{"formula": "gas-phase reaction BMeCl2 → BMeCl + Cl", "xc": "ωB97M-V//PBE0-D3(BJ)", "remark": "not checked against measurements", "bond dissociation energy at 298 K (as an enthalpy) [kJ/mol]": 515.7, "ΔG_r at 298 K and 1 bar [kJ/mol]": 472, "ΔG_r at 500 K and 1 bar [kJ/mol]": 442, "ΔG_r at 700 K and 1 bar [kJ/mol]": 411}
{"formula": "Ru2Al3", "sg": "I4/mmm", "case": "Cl migration by the interstitial mechanism, in the fastest direction, within the (001) plane, under 1 bar of Cl2, as if the solution stayed dilute and no compound formed", "xc": "r2SCAN+rVV10 + harmonic transition-state theory on rescaled r2SCAN geometries and vibrations", "remark": "not checked against measurements; reaching this path from the most stable site may cost more", "log10 P (permeability in atoms/m/s, T = 100 °C)": -62.3, "log10 P (permeability in atoms/m/s, T = 400 °C)": -26.9, "log10 P (permeability in atoms/m/s, T = 800 °C)": -10.4}
{"formula": "C", "sg": "Fd-3m", "case": "Ge migration by the interstitial mechanism, path: the lowest for long-range travel, charge +2", "xc": "r2SCAN", "remark": "a rival form or path lies close; this method missed its lab check", "migration energy E_m at ΔV/V_0 = -1.5% (hydrostatic) [eV]": 5.183, "migration energy E_m at ΔV/V_0 = +1.5% (hydrostatic) [eV]": 5.234, "migration energy at +2% biaxial strain in the (001) plane for the most favorable orientation [eV]": 5.549, "lowest migration barrier over all orientations with uniaxial stress along [110] giving -1% strain [eV]": 5.017, "lowest migration barrier over all orientations with uniaxial stress along [110] giving +1% strain [eV]": 4.999}
{"formula": "gas-phase reaction RhCp(CO)(SMe2) → RhCp(SMe2) + CO", "xc": "a collision-limit estimate on r2SCAN-D4//PBE0-D3(BJ)", "remark": "not checked against measurements; a ground state's spin is unsure", "upper-limit estimate of log10(k_∞ / s⁻¹) at T = 200 °C": -9.5, "upper-limit estimate of log10(k_∞ / s⁻¹) at T = 300 °C": -4.5, "upper-limit estimate of log10(k_∞ / s⁻¹) at T = 400 °C": -1.0}